Relaxed structures from a DFT study of Pt at the Σ3 (111)[1-10] symmetric tilt grain boundary in bcc Mo

They can include metastable forms and reference structures, such as a clean host or a free molecule. Learned potentials proposed many of the starting structures, and made any amorphous part.

A slab (Mo119Pt), relaxed in r2SCAN with the first 20 atoms held:
120
Lattice="8.9117 0 0 4.4559 7.7178 0 0 0 39.11" pbc="T T F"
Mo 5.629 3.098 18.113
Mo 10.085 3.098 18.113
Mo 7.857 6.957 18.113
Mo 12.313 6.957 18.113
Mo 1.177 0.522 18.783
Mo 5.633 0.522 18.783
Mo 3.405 4.381 18.783
Mo 7.861 4.381 18.783
Mo 3.335 1.945 20.019
Mo 7.791 1.945 20.019
Mo 5.563 5.804 20.019
Mo 10.019 5.804 20.019
Mo 1.04 0.786 21.205
Mo 5.496 0.786 21.205
Mo 3.268 4.644 21.205
Mo 7.724 4.644 21.205
Mo 5.498 3.351 21.928
Mo 9.954 3.351 21.928
Mo 7.726 7.21 21.928
Mo 12.182 7.21 21.928
Pt 3.395 1.806 6.464
Mo 7.85 1.798 6.486
Mo 5.618 5.665 6.487
Mo 10.083 5.665 6.487
Mo 5.659 3.113 7.204
Mo 10.043 3.112 7.204
Mo 7.851 6.909 7.203
Mo 12.307 6.953 7.226
Mo 1.179 0.521 7.962
Mo 5.613 0.521 7.962
Mo 3.396 4.366 7.962
Mo 7.851 4.375 8.004
Mo 7.852 1.798 8.941
Mo 5.617 5.668 8.942
Mo 10.087 5.668 8.943
Mo 3.397 1.805 9.019
Mo 5.62 3.088 9.834
Mo 10.086 3.088 9.834
Mo 7.853 6.955 9.832
Mo 12.309 6.951 9.845
Mo 1.164 0.516 10.783
Mo 5.632 0.517 10.783
Mo 3.398 4.384 10.783
Mo 7.854 4.379 10.773
Mo 3.399 1.806 11.7
Mo 7.855 1.806 11.694
Mo 5.626 5.665 11.695
Mo 10.083 5.665 11.695
Mo 5.631 3.092 12.608
Mo 10.08 3.092 12.608
Mo 7.856 6.946 12.608
Mo 12.312 6.949 12.612
Mo 1.177 0.519 13.513
Mo 5.625 0.519 13.513
Mo 3.401 4.371 13.512
Mo 7.857 4.375 13.514
Mo 3.402 1.801 14.422
Mo 7.858 1.8 14.418
Mo 5.63 5.66 14.418
Mo 10.086 5.66 14.418
Mo 5.632 3.089 15.328
Mo 10.087 3.089 15.328
Mo 7.86 6.947 15.326
Mo 12.316 6.947 15.323
Mo 1.172 0.523 16.219
Mo 5.631 0.522 16.219
Mo 3.401 4.384 16.219
Mo 7.857 4.382 16.22
Mo 3.406 1.801 17.151
Mo 7.861 1.8 17.154
Mo 5.633 5.661 17.153
Mo 10.09 5.661 17.153
Mo 3.265 2.074 22.867
Mo 7.721 2.073 22.866
Mo 5.493 5.933 22.866
Mo 9.949 5.933 22.866
Mo 1.04 0.783 23.8
Mo 5.496 0.783 23.799
Mo 3.268 4.642 23.8
Mo 7.724 4.642 23.8
Mo 5.491 3.36 24.684
Mo 9.947 3.36 24.684
Mo 7.719 7.219 24.684
Mo 12.175 7.219 24.684
Mo 3.263 2.072 25.587
Mo 7.719 2.072 25.587
Mo 5.491 5.931 25.587
Mo 9.947 5.931 25.587
Mo 1.035 0.785 26.494
Mo 5.491 0.785 26.494
Mo 3.263 4.644 26.494
Mo 7.719 4.644 26.494
Mo 5.491 3.36 27.411
Mo 9.946 3.36 27.411
Mo 7.719 7.219 27.411
Mo 12.175 7.219 27.411
Mo 3.262 2.074 28.325
Mo 7.718 2.075 28.325
Mo 5.49 5.933 28.325
Mo 9.945 5.933 28.325
Mo 1.034 0.786 29.26
Mo 5.489 0.786 29.26
Mo 3.261 4.645 29.26
Mo 7.717 4.645 29.26
Mo 5.489 3.359 30.153
Mo 9.945 3.359 30.153
Mo 7.717 7.218 30.153
Mo 12.173 7.218 30.153
Mo 3.261 2.07 31.159
Mo 7.717 2.07 31.159
Mo 5.489 5.929 31.159
Mo 9.945 5.929 31.159
Mo 1.032 0.786 31.882
Mo 5.488 0.786 31.882
Mo 3.261 4.645 31.882
Mo 7.716 4.645 31.882
Mo 5.489 3.354 32.607
Mo 9.944 3.354 32.607
Mo 7.716 7.213 32.606
Mo 12.172 7.213 32.606

A slab (Mo119Pt), relaxed in r2SCAN with the first 20 atoms held:
120
Lattice="8.9117 0 0 4.4559 7.7178 0 0 0 39.11" pbc="T T F"
Mo 5.629 3.098 18.113
Mo 10.085 3.098 18.113
Mo 7.857 6.957 18.113
Mo 12.313 6.957 18.113
Mo 1.177 0.522 18.783
Mo 5.633 0.522 18.783
Mo 3.405 4.381 18.783
Mo 7.861 4.381 18.783
Mo 3.335 1.945 20.019
Mo 7.791 1.945 20.019
Mo 5.563 5.804 20.019
Mo 10.019 5.804 20.019
Mo 1.04 0.786 21.205
Mo 5.496 0.786 21.205
Mo 3.268 4.644 21.205
Mo 7.724 4.644 21.205
Mo 5.498 3.351 21.928
Mo 9.954 3.351 21.928
Mo 7.726 7.21 21.928
Mo 12.182 7.21 21.928
Mo 3.404 1.797 6.501
Mo 7.86 1.797 6.501
Mo 5.632 5.656 6.501
Mo 10.088 5.656 6.501
Mo 5.632 3.088 7.222
Mo 10.088 3.088 7.222
Mo 7.86 6.947 7.222
Mo 12.316 6.947 7.222
Mo 1.177 0.514 7.931
Mo 5.632 0.514 7.931
Mo 3.404 4.373 7.931
Mo 7.86 4.373 7.931
Mo 3.405 1.802 8.952
Mo 7.861 1.802 8.952
Mo 5.633 5.661 8.952
Mo 10.089 5.661 8.952
Mo 5.633 3.088 9.84
Mo 10.089 3.088 9.84
Mo 7.861 6.947 9.84
Mo 12.317 6.947 9.84
Mo 1.177 0.517 10.788
Mo 5.633 0.517 10.788
Mo 3.405 4.376 10.788
Mo 7.861 4.376 10.788
Mo 3.405 1.804 11.69
Mo 7.861 1.805 11.69
Mo 5.633 5.663 11.69
Mo 10.089 5.663 11.69
Mo 5.633 3.088 12.614
Mo 10.089 3.088 12.614
Mo 7.861 6.947 12.614
Mo 12.317 6.947 12.614
Mo 1.178 0.515 13.509
Mo 5.634 0.515 13.509
Mo 3.406 4.374 13.509
Mo 7.862 4.374 13.509
Mo 3.406 1.8 14.419
Mo 7.862 1.8 14.419
Mo 5.634 5.659 14.42
Mo 10.09 5.659 14.419
Mo 5.635 3.089 15.319
Mo 10.091 3.089 15.32
Mo 7.863 6.948 15.32
Mo 12.318 6.948 15.32
Mo 1.175 0.524 16.22
Mo 5.631 0.524 16.22
Mo 3.404 4.383 16.22
Mo 7.859 4.383 16.22
Mo 3.407 1.802 17.154
Mo 7.862 1.802 17.154
Mo 5.635 5.66 17.154
Mo 10.091 5.66 17.154
Mo 3.266 2.073 22.863
Mo 7.721 2.074 22.863
Mo 5.494 5.932 22.863
Mo 9.95 5.932 22.866
Mo 1.042 0.781 23.793
Mo 5.497 0.783 23.799
Mo 3.271 4.64 23.799
Mo 7.724 4.64 23.799
Mo 5.494 3.36 24.687
Mo 9.95 3.359 24.69
Mo 7.722 7.218 24.69
Mo 12.177 7.218 24.69
Mo 3.268 2.072 25.588
Mo 7.72 2.072 25.588
Mo 5.494 5.927 25.588
Mo 9.95 5.929 25.581
Mo 1.039 0.784 26.489
Mo 5.495 0.783 26.502
Mo 3.266 4.642 26.502
Mo 7.723 4.642 26.502
Mo 5.495 3.357 27.417
Mo 9.951 3.378 27.407
Mo 7.742 7.204 27.407
Mo 12.16 7.204 27.407
Mo 3.256 2.065 28.338
Mo 7.733 2.065 28.339
Mo 5.495 5.942 28.338
Mo 9.95 5.929 28.351
Mo 1.039 0.783 29.122
Mo 5.495 0.783 29.275
Mo 3.267 4.641 29.274
Mo 7.722 4.641 29.274
Mo 5.495 3.355 30.13
Mo 9.951 3.314 30.168
Mo 7.687 7.234 30.166
Mo 12.214 7.234 30.167
Mo 3.32 2.094 31.212
Mo 7.67 2.094 31.212
Mo 5.495 5.863 31.212
Mo 9.951 5.925 31.172
Pt 1.039 0.779 31.735
Mo 5.495 0.761 31.91
Mo 3.249 4.649 31.909
Mo 7.74 4.649 31.909
Mo 5.495 3.349 32.6
Mo 9.951 3.418 32.616
Mo 7.781 7.174 32.617
Mo 12.12 7.174 32.617
